Computed values

(10-10)-oriented β-strontium cyanamide surface, thickness t = 6.8 Å | GGA-PBEsol | calculated minimum direct energy gap 1.973 eV
VSn2Se6 [R-3, no. 148], 2D form, 2-layer | optB88-vdW (remark: doubtful: the cells may differ in a second way, such as a distortion that only some of them made, so their differences needn't come from the stated change) | mean density of states in a window of roughly ±0.2 eV centred on EF 0.276 states/eV per atom
Au5Ag6Sn [Immm, no. 71], neutral Au-on-Ag antisite defect (next to 4 Ag, 6 Au and 2 Sn), 36-atom host supercell, chemical potentials taken from the elemental phases | PET-OMat-S (machine-learned potential) | formation energy E_f 0.01 eV
Rb3PtH5 [P4/mbm, no. 127], neutral missing H atom (6-fold site), 36-site supercell | r²SCAN | mean radial displacement of the defect's first coordination shell (positive outward) 0.072 Å | largest host-atom relaxation distance 0.107 Å
(001)-oriented GeSi5 surface [P2_1/m, no. 11], film thickness: 9.5 Å, termination: H | LDA | calculated electronic band gap 0.96 eV
Cr2Hf2WC5 [R-3m, no. 166], Mo dopant on a W site, 1 of 4 replaced | GGA-PBEsol | mean density of states in a window of roughly ±0.4 eV centred on EF 0.489 states/eV per atom | spin polarisation in the vicinity of the Fermi level 33.46 % | net spin magnetic moment per cell 12.45 Bohr magnetons | maximum site-projected spin moment 1.621 Bohr magnetons
InGa3Se3S, 2D form | HSE06 | calculated maximum gap around the Fermi energy 2.633 eV | calculated occupied-unoccupied gap 2.633 eV
FePd6Cu2 [Fmmm, no. 69] | GGA-PBEsol | cell length a 3.880 Å | unit-cell parameter b 10.88 Å | cell parameter along the c axis 11.60 Å | ρ 11.15 g/cm3 | nearest-neighbor distance averaged over all atoms 2.586 Å | mean nearest-neighbour (NN) distance of palladium for a coordination number of 12 2.703 Å
(100)-oriented AgCu surface [P4/nmm, no. 129], thickness t = 7.1 Å | r²SCAN | nearest-neighbor distance averaged over all atoms 2.576 Å | slab thickness between the outermost nuclei 5.827 Å | minimum atomic pair distance r_min 2.384 Å
Cd3Zn13Au2Se12Te6 [P1], far pair | MACE-MPA-0 (machine-learned potential) | pair binding energy (negative = bound) 0.195 eV
SnGeO3 [R-3, no. 148], 2D form, 2-layer | LDA | ionisation energy 5.32 eV
(11-20)-oriented Ti2Mo3 surface [R-3m, no. 166], thickness t = 13.2 Å | r2SCAN+SOC | work function φ 4.63 eV
Cd5HgS3Se3 [Cm, no. 8], Ga dopant on a Cd site (site 1 of 5), 1 of 15 replaced | r²SCAN | substitution energy 0.75 eV
Ba2SrAg [Pnma, no. 62] | GGA-PBEsol | θD^el 116.7 K
Co5Ni2Ge4 [P3m1, no. 156], Pt dopant on a Co site (next to 7 Co, 6 Ge and 1 Ni), 1 of 15 replaced | AM05 (remark: doubtful) | net spin magnetic moment per cell 9.034 Bohr magnetons
infinite-layer CaCuO2, Mg dopant on a Cu site, doped with 25% magnesium | PBEsol+DMFT | maximum PM-phase persistent d-shell moment 0.400 Bohr magnetons | maximum short-time (τ = 0) d-shell moment 0.901 Bohr magnetons
W (tungsten), substitutional La atom, 1 of 32 replaced | GGA-PBEsol | substitution energy 3.90 eV
(010)-oriented Pd3AgTe surface [P2_1/m, no. 11], thickness t = 4.7 Å | r²SCAN | γ_surf 0.81 J/m^2
(11-20)-oriented NiAuIn2 surface [P-3m1, no. 164], thickness t = 4.2 Å | r²SCAN | mean density of states in a window of roughly ±0.2 eV centred on EF 0.603 states/eV per atom
zinc-blende ZnPo, neutral Po-on-Zn antisite defect, 32-atom supercell, Po-rich conditions | r2SCAN+D3(BJ)-ATM | formation energy E_f 2.57 eV
Ta2Nb, thin film exposing the (10-10) face, ~12 Å thick ({211} of the parent cubic lattice), outermost Ta replaced by Zr | PBEsol+DMFT | maximum PM-phase persistent d-shell moment 0.120 Bohr magnetons | maximum short-time (τ = 0) d-shell moment 1.746 Bohr magnetons | quasiparticle mass enhancement 1.041
FeF3 (iron(III) fluoride) [I4_1/amd, no. 141], Co dopant on a Fe site, 1 of 8 replaced | GAM (remark: doubtful: the run may have ended in a false, metastable or unconverged electronic or spin state) | calculated maximum gap around the Fermi energy 0.685 eV | calculated occupied-unoccupied gap 0.685 eV
Y8SbAs3Te4 [R-3m, no. 166], neutral missing Te atom (site 1 of 2), 32-atom host supercell, chemical potentials taken from the elemental phases | MS-B86bl (remark: doubtful: it includes the strain energy of another functional's geometry) | formation energy E_f 3.37 eV
Pd2In3 [P-3m1, no. 164] | BEEF-vdW (remark: doubtful) | mean density of states in a window of roughly ±0.4 eV centred on EF 0.330 states/eV per atom